Formula & Case & Theory & Remark & Quadrupolar coupling constant χ of oxygen-17 [MHz] & Spin-up minus spin-down electron count in the atom's Voronoi cell [electrons] \\
\hline
alpha-quartz silica & Si monovacancy (V_Si), charge -1, spin 1/2, about C1 symmetry, nucleus: O with 2 Si at 1.61 Å, 2.5 Å from the atom with the most spin & r2SCAN on HSE06 geometries & this charge is never the stable one & -5.18 & 0.047 \\
baddeleyite-type hafnium oxide & interstitial Cu (Cu_i), charge 0, spin 1/2, about C1 symmetry, nucleus: O with 1 Cu at 1.96 Å and 3 Hf at 2.11 to 2.16 Å, 1.96 Å from the atom with the most spin & r2SCAN on HSE06 geometries & this charge is never the stable one & -2.04 & 0.070 \\